Calculated properties

Q: What does PW6B95-D3(BJ)//ωB97X-D3(BJ) give for an intermediate of the gas-phase ligand exchange TaCp(CO)4 + AlH3 → TaH(CO)4 + AlH2Cp (singlet spin state, old bonds retained alongside the new) (remark: not checked against measurements)?
A: The relative enthalpy ΔH at 298 K (isolated reactants taken as zero) is 33.1 kJ/mol.

Task: estimate the DD-r2SCAN result for O-site C in ZnO (total spin moment of 0 μB in the +6 charge state and 1 μB in the +5 charge state, with a metastable structure in the +6 charge state) (remark: one charge is never the lowest (negative U); an unsure charge correction; one vibration describes it poorly; from an extrapolated curve; such values missed their lab check).
Answer: Huang–Rhys factor for lattice relaxation after the charge-state change +6 → +5, evaluated in charge state +5 66

Q: What does HSE06 give for a Pt interstitial in monoclinic B₄C (#8)?
A: The nearest-neighbor Pt-B distance (charge state +2) is 1.97 Å, the nearest-neighbor Pt-B distance (charge state +1) is 1.96 Å, the nearest-neighbor Pt-B distance (charge state 0) is 2.01 Å and the nearest-neighbor Pt-B distance (charge state -2) is 1.99 Å.

Task: estimate the r²SCAN result for cleavage through a sheet of interstitial H in the (100) plane of Mo (Im-3m) (2.52 H per nm² or 1 per 4 primitive cells of the plane, neutral cell, cut between atomic planes 1.58 Å apart) (remark: r2SCAN probably overstates the clean faces' magnetism).
Answer: largest local moment μ_max for a cleavage gap opened by 2.2 Å without relaxation 0.56 Bohr magnetons and largest site magnetic moment with the two halves moved rigidly far apart 0.68 Bohr magnetons

Q: What does ωB97M-V/C-PCM//B3LYP-D4 give for Si–O bond cleavage in SiF₃-OSi(OH)₃ (a cluster model of SiO₂) by OH⁻ in aqueous solution (no extra explicit H2O, [etchant] = 1 M, associative mechanism) (remark: this method missed its lab check; with so few waters the barrier may be far off)?
A: The largest free energy barrier at 25 °C measured from the reactants or any preceding minimum is 91.3 kJ/mol and the log10 k (Eyring, per bond, k in s⁻¹, 25 °C, 1 M etchant) is -3.2.

Q: What does HSE06 give for the complex formed by a Si antisite on the N site and Si-site Mg in β-Si₃N₄ (#176) (N sublattice position coordinated by 3 Si atoms, mean separation 1.73 Å, total spin magnetization 1 μB (charge state 0), 0 μB (charge state -1), metastable state of the 0 defect) (remark: it has rearranged away from the named sites)?
A: The configuration-coordinate difference ΔQ between the q = 0 and q = -1 equilibrium geometries is 2.92 amu^½ Å and the ΔR_max between charge states 0 and -1 is 0.46 Å.

Q: What does DD-PBE0 on HSE06 geometries give for Cl on O's site next to Si on Zr's site in monoclinic ZrO2 (P21/c) (charge 0, spin 1/2, on the O site with 3 Zr at a mean 2.09 Å, about C1 symmetry, nucleus: O with 4 Zr at 2.12 to 2.31 Å, 2.12 Å from the atom with the most spin) (remark: this charge is never the stable one)?
A: The isotropic hyperfine interaction with the oxygen-17 nucleus is 1.22 MHz, the ¹⁷O dipolar hyperfine coupling T (A∥ = a_iso + 2T) is -6.40 MHz, the CQ(¹⁷O) is 0.28 MHz and the spin-up minus spin-down electron count in the atom's Voronoi cell is 0.073 electrons.

Q: What does RPBE ΔSCF on r2SCAN+rVV10 geometries give for a surface Ti atom (bonded to 5 N and H; 0.1 Å below the adsorbate-free surface's top heavy atom) beside the adsorbed product of the step Si2H6 → SiH3* + SiH3* on clean TiN(100) (adsorbed at a surface density of 0.86 × 10¹⁴ per cm²) (remark: its lab check passed, but had no case like this; the product may have lower forms)?
A: The Ti 2p3/2 CLS relative to the substrate component is -0.05 eV.

Task: estimate the r2SCAN+rVV10 result for the band of the O-H stretch of OH bonded to Ga (one mode per cell) at the reacting site before the step O-H* + O-SiH2(NEt2)* → (O)2SiH2* + HNEt2 (earlier: SiH2(NEt2)2 binds at O-H and loses NEt2 as HNEt2) on a-InGaZnO₄ with 6.9 surface OH sites per nm² (A_cell = 1.2 nm²) (remark: not checked against measurements; one small patch, and a learned potential made the glass).
Answer: IR intensity per cell with the field normal to the surface 2.3 km/mol

Q: What does r²SCAN give for the complex formed by an O interstitial and Al-site Si in alpha-Al₂O₃ (#167) (charge +1, C1 symmetry, local vibrational mode: the highest of 2, an asymmetric O-O-Si stretch) (remark: its lab check passed, but had no case like this)?
A: The vibrational frequency in the harmonic approximation is 1145 cm⁻¹, the harmonic vibrational frequency with silicon-30 substituted for the defect's silicon-28 atom is 1142 cm⁻¹, the harmonic vibrational frequency with ¹⁸O substituted for ¹⁶O at the defect O atom is 1108 cm⁻¹ and the harmonic wavenumber after ¹⁶O → ¹⁸O isotope substitution at an O site 1.41 Å from the defect O atom is 1125 cm⁻¹.

Q: What does PW6B95-D3(BJ)//ωB97X-D3(BJ) give for the protonolysis reaction Ta(CH₃)(OH)₂Cl₂(g) + H₂O(g) → Ta(OH)₃Cl₂(g) + CH₄(g) (remark: the same calculation in ωB97M-V missed its lab check on transition metals' reaction enthalpies)?
A: The ΔH of reaction at 298 K is -141.3 kJ/mol.

Q: What does RPBE ΔSCF on r2SCAN+rVV10 geometries give for a Cl atom (in AlCl2; bonded to Al, and to 3 Co of the surface) of the adsorbed product of the step AlCl3 → AlCl2* + Cl* on clean Co(0001) (adsorbed at a surface density of 1.19 × 10¹⁴ per cm²) (remark: its lab check passed, but had no case like this; the product may have lower forms)?
A: The Cl 2p3/2 core-level binding energy relative to EF (calibrated against one experimental peak) is 199.01 eV.

Q: What does LAK on r2SCAN geometries give for an O atom (neighbours Zn at 2.08 Å (which has 4 O), In at 2.11 Å (4 O), In at 2.11 Å (5 O), In at 2.35 Å (6 O); 1.98 Å from the defect) at an O vacancy (charge +2; the missing O was bonded to 2 In and 2 Zn; nearest metals Zn at 2.1 Å, In at 2.3 Å, In at 2.3 Å, Zn at 2.4 Å and Zn at 3.5 Å) in amorphous In-Ga-Zn oxide (In:Ga:Zn = 2:1:3) (remark: such values missed their lab check; a learned potential made the glass)?
A: The oxygen-17 quadrupolar coupling C_Q is 2.09 MHz and the quadrupolar asymmetry parameter ηQ is 0.87.

Q: What does HSE06 on r2SCAN geometries (VASP) give for substitutional O on the C site at the (3,1) single Shockley stacking fault on the (0001) plane in hexagonal SiC (#186) (4H polytype, Zhdanov notation read towards the Si face, charge state 0) (remark: not checked against measurements; a lower structure may be missing)?
A: The segregation energy at the site closest to the fault plane (relative to the bulk cubic site, negative if bound) is -0.015 eV and the segregation energy at the most favorable site near the fault (relative to the bulk cubic site, negative if bound) is -0.039 eV.

Task: estimate the HSE06 band edges on the r2SCAN+rVV10 line-up result for a shorted capacitor of wurtzite Al₀.₆₇Sc₀.₃₃N (0001) between a molybdenum (110) bottom electrode and a tungsten (110) top electrode (8 cation planes thick, ordered alloy with zigzag chains of the rarer cation, bcc Mo and bcc W strained to fit the film, abrupt single-domain model, polarized away from the top interface) (remark: this method missed its lab check).
Answer: n-type Schottky barrier with polarisation pointing away from the interface 1.30 eV, electron barrier Φe at the interface with positive bound polarization charge 1.76 eV, p-type Schottky barrier with polarisation pointing away from the interface 2.95 eV and hole barrier height for polarization directed toward the interface 2.49 eV

Q: What does r2SCAN molecular dynamics give for one impact of a neutral 25 eV Ar atom on clean MgO(100) surface (incident along the normal, aimed at a point 0.1 Å from the highest Mg atom, on a line that passes 0.10 Å from Mg at the top and 0.09 Å from O 2.1 Å below the top, slab at 0 K, depths below the host's highest atom, negative above it) (remark: the total energy wasn't well conserved; one trajectory, not a mean)?
A: The slab kinetic energy at 187.1 fs is 8.15 eV.

Q: What does ωB97X-D3(BJ) give for the transition state of the gas-phase protolysis Ir(cod)Cp + N2H4 → Ir(NH2NH)(cod) + CpH (singlet path; cod: 1,5-cyclooctadiene)?
A: The Ir-C distance (breaking bond) is 2.28 Å, the Mayer bond order for the Ir-C bond being cleaved is 0.92, the H-N distance (breaking bond) is 1.61 Å, the Mayer bond order for the H-N bond being cleaved is 0.18, the r_Ir–N (forming bond) is 2.05 Å and the Mayer bond order (MBO) of the Ir–N bond being formed is 0.74.

Task: estimate the RPBE result for Cl diffusion along the fcc-Cu (001) Σ5 twist grain boundary (remark: the same calculation in r2SCAN missed its lab check).
Answer: ΔE_seg (reference: most stable solute site in bulk Cu, negative = segregation favored) -0.82 eV

Q: What does PBEsol on HSE06 geometries give for the complex formed by a vacancy on the In sublattice and O-site N in bixbyite In₂O₃ (charge 0, spin 1, on the In site with 6 O at a mean 2.19 Å, about C1 symmetry, nucleus: In with 5 O at 2.10 to 2.20 Å and 1 N at 2.54 Å, 2.54 Å from the atom with the most spin)?
A: The CQ(¹¹⁵In) is 254 MHz and the spin-up minus spin-down electron count in the atom's Voronoi cell is 0.035 electrons.

Q: What does ωB97X-D3(BJ) give for the transition state of the gas-phase silylation Pt(acac)2 + SiH2Cl2 → Pt(SiHCl2)(acac) + Hacac (singlet path, step 2 of 2; Hacac: acetylacetone (enol), acac: acetylacetonate)?
A: The Pt-O bond length (bond that breaks during the reaction) is 1.98 Å, the Mayer bond order of the Pt–O bond broken in the reaction is 0.70, the H-Si bond length (bond that breaks during the reaction) is 2.05 Å, the Mayer bond order of the H–Si bond broken in the reaction is 0.21, the r_Pt–Si (bond formed during the reaction) is 2.26 Å and the Pt-Si Mayer bond order (bond formed by the reaction) is 0.98.

Task: estimate the G0W0@ωB97X-D3(BJ)//ωB97X-D3(BJ) result for gaseous GeCl2(NMe3) (name: dichloro(trimethylamine)germanium).
Answer: ionisation energy of occupied level 7, counted from the highest, degenerate levels grouped 12.3 eV, ionisation energy of occupied level 8, counted from the highest, degenerate levels grouped 14.2 eV, ionisation energy of occupied level 9, counted from the highest, degenerate levels grouped 15.2 eV, ionisation energy of occupied level 10, counted from the highest, degenerate levels grouped 15.7 eV, ionisation energy of occupied level 11, counted from the highest, degenerate levels grouped 17.1 eV and ionisation energy of occupied level 12, counted from the highest, degenerate levels grouped 18.0 eV

Q: What does PBEsol on r2SCAN+rVV10 geometries give for a free-standing (101̄0)-cut membrane of corundum-structured Ga₂O₃ (R3̄c) comprising 3 cationic layers (Miller indices referred to a 5.0 × 5.0 × 13.4 Å cell, clean surface) (remark: not checked against measurements)?
A: The parent-phase energy relative to β (C2/m) is 24.7 meV per cation.

Q: What does rev-vdW-DF2 give for the band of the scissor of CH2 bonded to C and Ir (one mode per cell) at the reacting site before the step ZnEt* → Zn* + Et* (earlier: ZnEt2 dissociates at its bond to Et) on clean Ir(111) (A_cell = 1.0 nm²) (remark: not checked against measurements)?
A: The IR intensity per cell with the field normal to the surface is 0.1 km/mol.

Q: What does r2SCAN+rVV10 give for the reaction Si-O + H2S → Si-SH + H-O of one molecule with one Si-O bond in organosilicate glass (SiCOH) with one methyl group to three Si (modelled as Si30C10O55H30) (at one 1.62 Å bond picked as typical, with the attacked Si bonded to 4 O, and the leaving O to 2 Si at an angle of 136° to the bond) (remark: barely checked against measurements; the glass is a bond-switching model; probably about 0.2 eV too low, to judge by coupled cluster on molecules; the highest of 2 saddles)?
A: The ETS (vs. free gas + empty glass) is 1.85 eV and the transition-state energy above the molecule's lowest state beside the bond is 2.28 eV.